bare Ir(111), Cl atom (bonded to Al) of intact adsorbed AlCl3, coverage 0.98 per nm²
functional: r²SCAN on r²SCAN+rVV10 geometries
Bader atomic charge q(Cl) in the electronic ground state: -0.79 e
final-state Bader charge of Cl, including the core-hole charge: -0.02 e
change in adsorbate Bader electron population from the ground state to the core-hole state (overestimates electron transfer): 0.48

fluorinated monoclinic HfO2(001), with 7.6 bridging F per nm², Cl atom (bonded to Hf of the surface) of reacted SiMe3Cl (split into C3H9Si (on O) and Cl (on Hf)), coverage 0.95 per nm²
functional: r²SCAN on r²SCAN+rVV10 geometries
remark: one of several forms of this termination; the surface is metastable, as it has a lower form; other products may be lower
Bader atomic charge q(Cl) in the electronic ground state: -0.65 e
final-state Bader charge of Cl, including the core-hole charge: 0.07 e
change in adsorbate Bader electron population from the ground state to the core-hole state (overestimates electron transfer): 0.23

molybdenum in Im-3m, cubic, interstitial Cl diffusion, at the highest saddle for diffusion in three dimensions, Cl next to 5 Mo
functional: r2SCAN meta-GGA
Bader charge on Cl: -0.98 e
Cl Bader volume: 12.8 Å³

adsorbate-free Ru(0001), Cl atom (bonded to 3 Ru of the surface; one of 2 alike) of reacted InCl3 (split into ClIn (on Ru) and 2 × Cl (on Ru)), coverage 0.99 per nm²
functional: r²SCAN on r²SCAN+rVV10 geometries
remark: other products may be lower
Bader atomic charge q(Cl) in the electronic ground state: -0.46 e
final-state Bader charge of Cl, including the core-hole charge: -0.03 e
change in adsorbate Bader electron population from the ground state to the core-hole state (overestimates electron transfer): 0.62

hydroxylated α-cristobalite SiO2(101) (single silanols, 4.9 OH/nm²), Cl atom (in Cl3GeH2HfO3; bonded to Hf; accepting an H bond from O; one of 3 alike) of the adsorbed product of the step Ge-O-H* + HfCl4 → Ge-O-HfCl3* + HCl (earlier: GeCl4 binds at O-H and loses Cl as HCl, then H2O replaces the grafted group's Cl with OH, releasing HCl (three times)), coverage 0.61 per nm²
functional: r²SCAN on r²SCAN+rVV10 geometries
remark: the product may have lower forms
Bader atomic charge q(Cl) in the electronic ground state: -0.66 e
final-state Bader charge of Cl, including the core-hole charge: 0.07 e
change in adsorbate Bader electron population from the ground state to the core-hole state (overestimates electron transfer): 0.11
difference between the highest and lowest initial-state Cl 2p3/2 shifts of like atoms: 0.12 eV

bare NiAl (110) substrate, Cl atom (bonded to P; one of 3 alike) of intact adsorbed PCl3, coverage 1.08 per nm²
functional: r²SCAN on r²SCAN+rVV10 geometries
remark: at best metastable, as a reacted form is lower
Bader atomic charge q(Cl) in the electronic ground state: -0.53 e
final-state Bader charge of Cl, including the core-hole charge: 0.01 e
change in adsorbate Bader electron population from the ground state to the core-hole state (overestimates electron transfer): 0.73
difference between the highest and lowest initial-state Cl 2p3/2 shifts of like atoms: 0.05 eV

adsorbate-free W(110), Cl atom (in Cl4Ta; bonded to Ta) of reacted TaCl5 (split into Cl4Ta (on W) and Cl (on W)), coverage 0.88 per nm²
functional: r²SCAN on r²SCAN+rVV10 geometries
remark: other products may be lower
Bader atomic charge q(Cl) in the electronic ground state: -0.57 e
final-state Bader charge of Cl, including the core-hole charge: 0.02 e
change in adsorbate Bader electron population from the ground state to the core-hole state (overestimates electron transfer): 0.79

bare RuAl (110) substrate, Cl atom (bonded to Si, and to Ru of the surface; one of 4 alike) of intact adsorbed Si2Cl6, coverage 1.00 per nm²
functional: r²SCAN on r²SCAN+rVV10 geometries
remark: at best metastable, as a reacted form is lower
Bader atomic charge q(Cl) in the electronic ground state: -0.74 e
final-state Bader charge of Cl, including the core-hole charge: -0.17 e
change in adsorbate Bader electron population from the ground state to the core-hole state (overestimates electron transfer): 0.66

adsorbate-free Cu(111), Cl atom (bonded to Mo) of intact adsorbed MoCl5, coverage 1.14 per nm²
functional: r²SCAN on r²SCAN+rVV10 geometries
remark: a charge-transfer final state, so the main line may lie higher; may include a change of magnetic state
final-state Bader charge of Cl, including the core-hole charge: 0.02 e
change in adsorbate Bader electron population from the ground state to the core-hole state (overestimates electron transfer): 0.81

bare amorphous InGaZnO4, Cl atom (bonded to Ta, and to Zn of the surface) of intact adsorbed TaCl5, coverage 0.86 per nm²
functional: r²SCAN on r²SCAN+rVV10 geometries
remark: one small patch, and a learned potential made the glass; partly dissociated, with a bond stretched by over 18%; a bond of the surface opens
Bader atomic charge q(Cl) in the electronic ground state: -0.64 e
final-state Bader charge of Cl, including the core-hole charge: 0.02 e
change in adsorbate Bader electron population from the ground state to the core-hole state (overestimates electron transfer): 0.18